{"compound": "K2CdSnCl6", "space_group": "R-3", "method": "HISS+SOC", "elastic constant C33 [GPa]": 30.87, "elastic constant C44 [GPa]": 9.18, "highest zone-centre vibration of the computed cell [cm⁻¹]": 261.6, "Poisson's ratio (Hill average)": 0.352, "longitudinal speed of sound in a polycrystal [km/s]": 3.686, "transverse speed of sound in a polycrystal [km/s]": 1.762}